Simulation summary

Formula; Symmetry; Functional; Remark; Result
BaInSb; Cmc21; DFT-PBEsol; -; "lattice constant a 4.702 angstrom; b-axis lattice constant 8.127 angstrom; c 11.41 angstrom; density ρ 5.697 g/cm^3; average nearest-neighbor distance ⟨dNN⟩ 3.133 angstrom; In–neighbour distance averaged over the 3 closest atoms 2.996 angstrom"
MnPd7; Fm-3m; DFT-HSE06; "not the ground state; doubtful"; spin polarization near EF -71.68 %